At the RPBE on r2SCAN geometries level, substitutional Zn on the Ta site in amorphous Ta$_{4}$N$_{5}$ (mean over sites) (remark: not checked against measurements; a learned potential made the glass; only 1 site gave a value; sites were chosen for an easy hop of the host's atom) shows a barrier to hop into a neighbouring Ta vacancy of 0.37 eV and an activation energy of the vacancy hop relative to Ta's own (barrier difference less binding) of -0.48 eV.
According to transition-state theory on rev-vdW-DF2//r2SCAN+rVV10, the reaction O-[C5H13O2Si]* + Hf(NMe2)4 → O-Hf(NMe2)3* + [C5H13O2Si]NMe2 (Hf(NMe2)4 = tetrakis(dimethylamido)hafnium) at a full inhibitor layer of trimethoxy(propyl)silane (bound by Si(nPr)(OMe)3 + H* → SiC5H13O2* + CH4O; 1.6 per nm²) on amorphous Ta2O5 with 4.7 OH per nm² (1.27 nm² cell, gas at 10 Pa) (remark: not checked against measurements; an unconfirmed saddle; one patch of a glass that a learned potential made; the slab has a lower form; with estimated vibrations) has a log10 of the rate constant of the reaction from the adsorbed state in s⁻¹ (250 °C) of -11.8.